DFT results

Ni2Cu2Zn (C2/m, monoclinic) by r2SCAN -> elastic constant (C11) 266 GPa, elastic constant (C12) 155 GPa, elastic constant (C13) 112 GPa, elastic constant (C22) 226 GPa, elastic constant (C23) 153 GPa, elastic constant (C33) 271 GPa
MgScGaS4 (Pnma, orthorhombic) by r2SCAN -> elastic constant (C11) 99.6 GPa, elastic constant (C12) 39.2 GPa, elastic constant (C13) 39.8 GPa, elastic constant (C22) 106 GPa, elastic constant (C23) 39.1 GPa, elastic constant (C33) 146 GPa
NaPd3Si2 (Imm2, orthorhombic) by r2SCAN -> elastic constant (C11) 281 GPa, elastic constant (C12) 82.6 GPa, elastic constant (C13) 97.1 GPa, elastic constant (C22) 149 GPa, elastic constant (C23) 69.2 GPa, elastic constant (C33) 163 GPa
ScZrCu6 (Pmm2, orthorhombic) by r2SCAN -> elastic constant (C11) 209 GPa, elastic constant (C12) 88.7 GPa, elastic constant (C13) 102 GPa, elastic constant (C22) 189 GPa, elastic constant (C23) 111 GPa, elastic constant (C33) 184 GPa
SnSi2S6 (C2/c, monoclinic) by r2SCAN -> elastic constant (C46) 4.7 GPa
KErMo2O8 (Pbcn, orthorhombic) by r2SCAN -> elastic constant (C44) 17.5 GPa, elastic constant (C55) 22.7 GPa, elastic constant (C66) 11.9 GPa
Cs2TlFeF6 (Fm-3m, cubic) by r2SCAN+U -> elastic constant (C11) 75.5 GPa, elastic constant (C12) 22.9 GPa, elastic constant (C44) 10.7 GPa
VMnGe (Pnma, orthorhombic) by r2SCAN -> elastic constant (C11) 169 GPa, elastic constant (C12) 89.9 GPa, elastic constant (C13) 32.6 GPa, elastic constant (C22) 90.9 GPa, elastic constant (C23) 76.0 GPa, elastic constant (C33) 184 GPa